Computed values

Crystal	System	Theory	Remark	Result
interstitial O at the coincidence interface of tetragonal WSi2(110) with N-terminated TiN(111)	most stable interstitial site, one solute atom per 0.71 nm², matched at 4:9 surface cells, rotated by 0.2°, TiN strained by 1.2% and 0.4%	DFT-r2SCAN	not checked against measurements; an idealized interface, with no sites tried inside the TiN	segregation energy, E_seg, with the solute at an interstitial site in bulk WSi2 as reference (negative for attraction) -4.23 eV
interstitial H at the WSi2(110)/TaN(0001) coincidence interface (tetragonal WSi2, Ta-terminated WC-type TaN)	one solute atom per 0.71 nm², matched at 4:9 surface cells, rotated by 0.2°, TaN strained by 3.1% and 2.3%	DFT-PBEsol	not checked against measurements; an idealized interface, with no sites tried inside the TaN	segregation energy at the most stable site, relative to an interstitial site in bulk WSi2 (negative = favourable) -1.37 eV
interstitial F at the (112)[1-10] symmetric tilt grain boundary in C11b WSi2	most stable interstitial site, one solute atom per 0.82 nm²	DFT-r2SCAN	not checked against measurements	segregation energy, E_seg, with the solute at an interstitial site in bulk WSi2 as reference (negative for attraction) -3.38 eV
t-WSi2(110)/Si-terminated 3C-SiC(111) coincidence interface containing interstitial O	one solute atom per 0.71 nm², matched at 4:9 surface cells, rotated by 0.2°, SiC strained by -1.7% and -2.5%	DFT-PBEsol	not checked against measurements; an idealized interface, with no sites tried inside the SiC	segregation energy at the most stable site, relative to an interstitial site in bulk WSi2 (negative = favourable) -4.22 eV